Calculated properties

r2SCAN meta-GGA run on Bi2Te3-type indium(III) telluride, Zr-for-In substitution, 1 out of 14 (remark: doubtful: it includes the strain energy of another functional's geometry) finished: substitution energy = -2.0 eV